Simulation summary

## GaPO4(0001)/MgPdF6(0001)
r2SCAN+rVV10 with HSE06 band edges results
band offset VBM(GaPO4) − VBM(MgPdF6): 2.40 eV
band offset CBM(GaPO4) − CBM(MgPdF6): 4.88 eV